DFT results

Q: What does PBE0-D3(BJ)/SMD//B3LYP-D4 give for the aqueous cleavage of the Si-N bond of Si(NH2)2(OH)-NHSiH3 (a cluster model of silicon nitride) by NH3 (3 further explicit waters, etchant at 1 mol/L, associative path) (remark: this method missed its lab check)?
A: The complexation free energy at 25 °C (reactant complex minus separated reactants) is 9.9 kJ mol⁻¹, the relative Gibbs energy of TS1 (Si-N formation, 25 °C, separated reactants taken as zero) is 51.2 kJ mol⁻¹, the Gibbs free energy of the first intermediate (adduct) relative to the separated reactants at 25 °C is 46.0 kJ mol⁻¹, the ΔG‡(TS2, H transfer) measured from the separated reactants at 25 °C is 80.0 kJ mol⁻¹, the relative free energy at 25 °C of the adduct formed as the second intermediate, with the sum of the isolated reactants set to zero is 83.1 kJ mol⁻¹ and the free energy of adduct intermediate IM3 with respect to the isolated reactants at 25 °C is 69.7 kJ mol⁻¹.

Task: estimate the LC-ωPBE-D3(BJ)/SMD//B3LYP-D4 result for the aqueous cleavage of the Si-H bond of Si(GeH3)3-H (a cluster model of SiGe) by HF2⁻ (3 further explicit waters, etchant at 1 mol/L, associative path) (remark: this method missed its lab check).
Answer: complexation free energy at 25 °C (reactant complex minus separated reactants) 28.1 kJ mol⁻¹, ΔG(separated reactants → TS1) for Si-F formation with 2 H transfers at 25 °C 77.4 kJ mol⁻¹, G(adduct intermediate) − G(separated reactants) at 25 °C 72.7 kJ mol⁻¹, Gibbs energy change from the separated reactants to transition state 2 (Si–H bond scission accompanied by hydrogen transfer) at 25 °C 97.1 kJ mol⁻¹ and Gibbs free energy change from the separated reactants to the product complex at 25 °C -21.8 kJ mol⁻¹

Q: What does r²SCAN-D4/SMD//B3LYP-D4 give for Hf–N bond cleavage in Hf(OH)$_3$-NHHf(OH)$_3$ (a cluster model of an oxidized hafnium nitride surface) by HCl in aqueous solution (3 extra explicit H2O, [preassociated etchant] = 1 M, via initial coordination of the entering group to the metal) (remark: this method missed its lab check; includes the metal's uptake of water; the metal may hold too few waters; forms with a further bridge, which can be much lower, were left out)?
A: The complexation free energy at 25 °C (reactant complex minus separated reactants) is -178.8 kJ mol⁻¹, the relative Gibbs energy of TS1 (Hf-Cl formation, 25 °C, separated reactants taken as zero) is -153.1 kJ mol⁻¹, the Gibbs free energy change from the separated reactants to the bond-intact intermediate bearing a new non-water ligand on the metal center at 25 °C is -199.7 kJ mol⁻¹, the ΔG$_{TS2}$ relative to the free reactants (Hf-N breaking, T = 25 °C) is -144.0 kJ mol⁻¹ and the Gibbs free energy change from the separated reactants to the product complex at 25 °C is -232.5 kJ mol⁻¹.

Q: What does LC-ωPBE-D3(BJ)/SMD//B3LYP-D4 give for the aqueous cleavage of the Si-Si bond of Si(SiH3)(SnH3)(OH)-SiH3 (a cluster model of SiGeSn) by OH⁻ (3 further explicit waters, etchant at 1 mol/L, associative path) (remark: this method missed its lab check)?
A: The complexation free energy at 25 °C (reactant complex minus separated reactants) is -13.7 kJ mol⁻¹, the ΔG$_{TS1}$ referenced to the separate reactants (Si–O bond making and H transfer, T = 25 °C) is 35.9 kJ mol⁻¹, the Gibbs free energy of the first intermediate (adduct) relative to the separated reactants at 25 °C is 33.6 kJ mol⁻¹, the Gibbs free energy of the second intermediate (bond cleaved, new group on the central atom) relative to the separated reactants at 25 °C is 24.7 kJ mol⁻¹, the Gibbs free energy of TS3 (H transfer) relative to the separated reactants at 25 °C is 24.8 kJ mol⁻¹ and the Gibbs free energy change from the separated reactants to the product complex at 25 °C is -79.9 kJ mol⁻¹.